Crystal, Symmetry, System, Method, Remark, Principal ⁹³Nb hyperfine value (smallest in size) [MHz], Principal ⁹³Nb hyperfine value (middle in size) [MHz], Principal ⁹³Nb hyperfine value (largest in size) [MHz], Core-polarization part of the isotropic ⁹³Nb hyperfine coupling [MHz]
monoclinic hafnium dioxide, #14, "niobium-oxygen pair (Nb_{Hf}–O_{i}), charge 0, spin 1/2, about C1 symmetry, nucleus: Nb with 7 O at 1.93 to 2.33 Å, part of the defect, 3.66 Å from the atom with the most spin", hybrid DFT (HSE06), transition-metal guests' couplings missed their lab check; this charge is never the stable one, 0.09, -0.53, 0.84, 0.06